Simulation summary

Task: estimate the r2SCAN meta-GGA result for ordered Ti2Ga2.5Al0.5 (space group P4/m).
Answer: bulk modulus K 119 GPa

Task: estimate the HSE06, on the structure from r2SCAN result for ScLa3O6 (space group R-3).
Answer: ion-clamped dielectric constant from the HSE06 hybrid functional 3.82

Task: estimate the r2SCAN, from the Fermi surface result for Au4Sr2Na (space group P-1).
Answer: mean intraband plasma frequency 3.24 eV

Q: What does r2SCAN meta-GGA give for Ti3GeO8 (space group C222)?
A: The density ρ is 4.26 g/cm^3, the decomposition energy ΔE_d (compound minus competing phases) is 30 meV per atom and the cohesion energy is 6.31 eV atom⁻¹.

Q: What does Boltzmann equation in r2SCAN give for Li2CaSiO4 (space group I-42m)?
A: The off-diagonal share of the lattice thermal conductivity at 300 K from r2SCAN Boltzmann transport is 5.00 %, the lattice thermal conductivity anisotropy ratio κ_max/κ_min at 300 K (BTE, r2SCAN) is 1.54, the minimum over directions of the r2SCAN lattice thermal conductivity (LTC) at 300 K is 5.83 W/m·K, the mean fractional phonon linewidth at T = 300 K from r²SCAN Boltzmann transport calculations is 1.70 % and the r2SCAN BTE lattice thermal conductivity at 300 K, averaged over x, y and z is 7.93 W/m·K.

Task: estimate the G0W0 from r2SCAN (with r2SCAN's spin-orbit coupling added) result for BiSnSbO6 (space group P312).
Answer: calculated spin-orbit-corrected G0W0 minimum direct gap 3.81 eV and calculated ΔE_g (direct minus fundamental, SOC-corrected G0W0) 0.24 eV

Task: estimate the r2SCAN+rVV10 result for HgZn2SeS2 (space group Cmc21).
Answer: max. principal κ_L (300 K, BTE, r2SCAN) 2.49 W/m·K

Task: estimate the Boltzmann equation in r2SCAN+rVV10 result for In6Se7 (space group P2_1/m) (remark: without scattering by electrons).
Answer: lattice thermal conductivity anisotropy ratio κ_max/κ_min at 300 K (BTE, r2SCAN) 2.16, minimum over directions of the lattice thermal conductivity κ_l at 300 K from r2SCAN Boltzmann transport 0.39 W/m·K and r2SCAN BTE lattice thermal conductivity at 300 K, averaged over x, y and z 0.57 W/m·K

Q: What does r2SCAN meta-GGA give for Ir5Co3 (space group C2/c)?
A: The calculated VBM–CBM gap is 0.00 eV.

Task: estimate the r2SCAN's bands fitted to HSE06's (with spin-orbit coupling) result for cinnabar (HgS) (space group P3221).
Answer: input bandgap (HSE06+SOC) 2.11 eV

Task: estimate the r2SCAN meta-GGA result for Al3Mg2B10 (space group P6/mmm).
Answer: bulk modulus K 183 GPa

Q: What does HSE06 hybrid DFT give for magnesium hydroxyfluoride (Mg(OH)F) (space group Pnma)?
A: The aa component of the lattice thermal conductivity tensor at 300 K (phonon Boltzmann equation, DFT-HSE06) is 7.30 W/m·K, the κ_L along b at 300 K (BTE, HSE06) is 12.90 W/m·K, the component of the lattice thermal conductivity tensor along c at 300 K (DFT-HSE06, BTE) is 6.19 W/m·K, the MFP below which phonons contribute 50% of κ_lat at 300 K (HSE06, BTE) is 14.1 nm, the average isotopically pure lattice thermal conductivity at 300 K (BTE, HSE06) is 8.86 W/m·K and the fractional four-phonon scattering rate Γ_4/Γ_tot of heat-carrying phonons at 300 K from the HSE06 Boltzmann transport equation (BTE) is 16.8 %.

Task: estimate the HSE06 hybrid DFT result for Be5Te3Se2 (space group I-4m2).
Answer: calculated smallest direct gap 2.69 eV and calculated band gap in the presence of spin-orbit coupling 2.35 eV

Q: What does r2SCAN+U give for Mn2Co2CaO8 (space group Imm2)?
A: The volume per atom is 11.1 Å³/atom.

Q: What does r2SCAN+rVV10 give for the (30-1) face of Cd2Hg2TeSe3 (space group C2)?
A: The valence band maximum below the vacuum level is 5.58 eV.

Task: estimate the HSE06+D3 result for Hf2N2S (space group Immm).
Answer: calculated smallest direct gap 3.20 eV, density ρ 8.57 g/cm^3 and decomposition energy ΔE_d (compound minus competing phases) 109 meV per atom

Q: What does r2SCAN meta-GGA give for Sc2TiN3 (space group I4/mmm)?
A: The line resistivity at 8 nm linewidth and 300 K (square cross-section, r2SCAN with any spin-orbit coupling correction) is 25.5 μΩ-cm, the τ_Drude(300 K) is 10.6 fs, the Ziman resistivity ρ_e-ph at T = 77 K (r²SCAN plus SOC correction, if any) is 1.50 μΩ-cm, the unscreened plasma frequency ω_p from the r²SCAN functional is 5.00 eV, the relative increase in electron-phonon resistivity with temperature at 300 K in r²SCAN (spin-orbit correction included, if any) is 0.447 % per K and the ratio of worst-direction to best-direction resistivity in r2SCAN, after any SOC correction is 1.44.

Task: estimate the r2SCAN meta-GGA result for GaScBr (space group P-3m1).
Answer: calculated VBM–CBM gap 0.00 eV

Q: What does the Boltzmann equation for a metal (on r2SCAN's electron-phonon coupling, with PBEsol's spin-orbit correction) give for In2Cd2Pt3 (space group R-3m) (spin-orbit: if heavy)?
A: The phonon-limited electrical resistivity at 300 K (r2SCAN, including any spin-orbit correction) is 10.60 μΩ-cm, the phonon-limited resistivity at 300 K along the most conductive direction (r2SCAN, with any spin-orbit correction) is 8.39 μΩ-cm, the ratio of worst-direction to best-direction resistivity in r2SCAN, after any SOC correction is 2.67, the r2SCAN electron mean free path at 300 K, including any spin-orbit correction is 16.9 nm, the τ_Drude(300 K) is 17.5 fs and the line resistivity at 8 nm linewidth and 300 K (square cross-section, r2SCAN with any spin-orbit coupling correction) is 20.9 μΩ-cm.

Q: What does r2SCAN+rVV10 give for CuYTe2 (space group P3m1) (temperature: 300)?
A: The lattice thermal conductivity along the c axis at 300 K (BTE, r2SCAN) is 3.26 W/m·K.

Task: estimate the r2SCAN+rVV10, Reuss's bound at 300 K result for Ge3As2P (space group C2/m).
Answer: K_R (300 K, r2SCAN+rVV10) 21.8 GPa

Q: What does r2SCAN meta-GGA give for GaMg3 (space group Pm-3m)?
A: The line resistivity at 8 nm linewidth and 300 K (square cross-section, r2SCAN with any spin-orbit coupling correction) is 18.7 μΩ-cm, the τ_Drude (300 K, r2SCAN, SOC-corrected where applicable) is 9.9 fs, the Ziman resistivity ρ_e-ph at T = 77 K (r²SCAN plus SOC correction, if any) is 1.44 μΩ-cm, the plasma energy ħω_p calculated with r2SCAN, including any SOC shift is 7.81 eV, the relative increase in electron-phonon resistivity with temperature at 300 K in r²SCAN (spin-orbit correction included, if any) is 0.356 % per K and the electrical resistivity anisotropy ratio (max/min) is 1.00.

Q: What does r2SCAN+rVV10 give for ordered MgSe0.75S0.25 (space group R3m)?
A: The max. principal κ_L (300 K, BTE, r2SCAN) is 18.15 W/m·K.

Q: What does HSE06 with spin-orbit coupling give for ZnCdHg2S4 (space group I-42m)?
A: The difference between the direct and fundamental band gaps (HSE06+SOC) is 0.00 eV and the E_g(HSE06) − E_g(HSE06+SOC) is 0.01 eV.

Q: What does HSE06, without spin-orbit coupling give for orthorhombic perovskite scandium aluminate (wavelength: 193, thickness: 2000, diameter: 50, bias: 3, gap: HSE06, bands: semilocal, hole mobility: 49) (remark: with an input set by hand)?
A: The calculated band gap energy E_g of the photodiode material is 6.57 eV.

Q: What does HSE06 with spin-orbit coupling give for InAsSe (space group Pnma)?
A: The electron density-of-states effective mass on the n side is 0.40 m_0 and the calculated smallest vertical gap relative to the band gap E_g is 0.02 eV.

Q: What does r2SCAN+rVV10 give for Y4Te2SeS4 (space group C2/m)?
A: The bulk modulus K is 60 GPa.

Q: What does r2SCAN+U give for cubic FeKRb2F6 (remark: the magnetic order is undecided)?
A: The largest atom-resolved magnetic moment is 4.09 μB, the saturation magnetization is 0.33 T and the lowest energy among non-FM spin configurations, referenced to FM is 0.0 meV per magnetic atom.

Q: What does r2SCAN meta-GGA give for ZrSrGe2O7 (space group C2)?
A: The elastic shear modulus is 52 GPa and the modulus of elasticity is 136 GPa.

Q: What does PBEsol, with HSE06's band energies give for chalcopyrite CdGeP2 (space group I-42d)?
A: The acoustic-phonon share of the inverse hole mobility 1/μ_h (nearest 5%) is 10 %, the τ_m (holes) is 120 fs, the μ_p ∥ c (uniaxial crystal) is 860 cm² V⁻¹ s⁻¹, the hole mobility μ_h along the most favorable axis, calculated with full matrix elements is 860 cm² V⁻¹ s⁻¹, the absolute value of the Seebeck coefficient S at p = 10¹⁸ cm⁻³ (p-type, same model) is 320 uV/K and the m*_DOS,h (HSE06 bands) is 0.35 m_0.

Q: What does r2SCAN meta-GGA give for NiGdC2 (space group Amm2)?
A: The largest atom-resolved magnetic moment is 6.99 μB, the saturation magnetization is 0.00 T, the absolute value of the spin polarization at E_F is 0.00 % and the lowest energy among non-FM spin configurations, referenced to FM is -7 meV per magnetic atom.

Task: estimate the HSE06 hybrid DFT result for AlNaTe2 (space group I4/mcm).
Answer: calculated smallest direct gap 2.06 eV